Calculated properties

Formula & Case & Theory & Remark & Initial-state O 1s binding-energy shift (relative to its element's mean in the defect-free film) [eV] & Initial-state O 1s binding-energy shift (relative to the same atom without the defect) [eV] \\
\hline
amorphous InGaZnO4 of low density (5.24 g/cm³) & O atom (bonded to 1 Ga and 2 Zn; 3.07 Å from the defect) at an O vacancy (charge +2; the missing O was bonded to 2 Ga and 1 Zn; nearest metals Zn at 2.8 Å, Ga at 3.0 Å, Ga at 3.1 Å, Ga at 3.1 Å and Zn at 3.1 Å) & r2SCAN & not checked against measurements; a learned potential made the glass; includes a lasting rearrangement of the glass; without the cell's charged background, about 0.2 eV higher per unit of positive charge; with the core hole its sign may differ & 0.07 & 0.03 \\